* OH-terminated α-cristobalite SiO$_2$(101) with 4.9 single Si-OH groups per nm², band of the Hf-O stretch of OH bonded to Hf (mixed with the bend of OH bonded to Hf; the lower in wavenumber of 2 such; one mode per cell) at the reacting site before the step Hf-O-H* + SiMe3(NMe2) → Hf-O-SiMe3* + HNMe2 (earlier: HfCl4 binds at O-H and loses Cl as HCl, then H2O replaces the grafted group's Cl with OH, releasing HCl (three times)), in-plane cell area of 1.6 nm²: PBEsol (remark: such values missed their lab check in r2SCAN+rVV10; less sure, as it couples to atoms that were held) ω$_{harm}$ 618 cm⁻¹